First-principles data

| formula | space group | system | theory | remark | result |
|---|---|---|---|---|---|
| orthorhombic HfO$_2$ (hafnia) | Pca2$_1$ | substitutional aluminum on the hafnium site, charge 0, spin 1/2, about C1 symmetry, nucleus: Hf with 7 O at 2.04 to 2.27 Å, 3.69 Å from the atom with the most spin | DD-PBE0 on HSE06 geometries | a lower, rearranged state exists; the electron may be partly the host's own | ∫(ρ↑ − ρ↓) dV over the atom's Voronoi cell -0.001 electrons |
| cubic SiC (silicon carbide) | F$\bar{4}$3m | Si-site Ti at the (111) ISF, q = 0 | PBEsol on rescaled r2SCAN geometries (VASP) | not checked against measurements | ΔE$_{seg}$ (site adjacent to the fault plane, nearest position, negative = segregation favored) -0.062 eV; segregation energy at the lowest-energy site near the fault (negative = bound) -0.071 eV |